Calculated properties

Crystal, Symmetry, Case, Method, Remark, Result
HfSnS3Se, P3m1, +1.2% uniaxial strain along [1-100], r2SCAN+rVV10, -, theoretical smallest direct gap 1.815 eV
BVCSn, No. 156, -, PET-OMat-S (machine-learned potential), -, lowest optical phonon at the zone centre (negative if imaginary) 66.42 cm⁻¹
LaNi2P2, I4/mmm, +1% uniaxial strain along [110], DFT (PBEsol), -, density of states within about 0.2 eV of the Fermi level 0.385 states/eV per atom
MgAl₄GeN₆, No. 8, -, DFT (PBEsol), doubtful, hole mass (harmonic mean over directions) 0.977 m_e
GeSb₂Se₂Te₂, -, "sheet, uniaxial strain of -1% in the sheet plane, transverse to the shortest primitive vector", DFT (LDA), doubtful, ionization energy 4.54 eV
Sc₆InN₇, No. 166, uniaxially strained by +1.5% along [112̄0], PET-OMat-S (machine-learned potential), -, volume 11.8 Å³ per atom
CdHgSSe, No. 160, at 1 GPa, PET-MAD-S 1.6 (machine-learned potential), -, lowest optical phonon at the zone centre (negative if imaginary) 22.60 cm⁻¹
YRh₃C, No. 221, -, hybrid DFT (HSE06), -, theoretical band gap 0.00 eV